Calculated properties

r2SCAN+rVV10 gives CdBeTe2 (Cm, no. 8) (at 600 K) a lattice thermal conductivity of 2.6 W/(m K), an isotopically pure lattice thermal conductivity of 2.6 W/(m K), a lattice thermal conductivity in 100 nm grains of 1.6 W/(m K), a lattice thermal diffusivity of 1.8 mm²/s, an isochoric heat capacity of 1.45 MJ/(m³ K) and a heat capacity weighted anharmonic linewidth percent of frequency of 2.6.
r²SCAN gives ZnZrNb2O8 (P2, no. 3) (at 600 K) a lattice thermal conductivity (a) of 2.2 W/(m K), a lattice thermal conductivity (b) of 1.5 W/(m K) and a lattice thermal conductivity (c) of 2.7 W/(m K).